DFT results

Calculations on RbO2(010) (C2/c) (4.5 Å film) with HSE06 hybrid DFT yield an ionization energy of 4.2 eV. Calculations on Cs2PdS2(010) (Immm) (14.7 Å film) with DFT-LDA yield an ionization energy of 3.7 eV.